Within DFT-r2SCAN, CuAgAuY3Mg3 (space group P3, #143) is found to have a density of states within about 0.4 eV of the Fermi energy of 0.752 states/eV per atom. Within HSE12s, a (0001) film of Cu3YMg3 (approximately 9 Å thick, indexed in the ordered unit cell, with Cd on the outermost Mg sites) is found to have a density of states within about 0.2 eV of the Fermi energy of 0.470 states/eV per atom. Within DFT (LDA), a neutral Pd-on-Bi antisite in Pd5Ag2Bi (space group C2/m) (32-atom cell, from the pure elements) (remark: doubtful: it includes the strain energy of another functional's geometry) is found to have an energy of formation of 1.5 eV. A neutral nitrogen-site vacancy (v_N) (site 1 of 4) in W3V3N4 (space group P4mm, #99) (supercell of 40 atoms) was studied in DFT-HSE06, where its density of states within about 0.4 eV of the Fermi energy equals 0.377 states/eV per atom.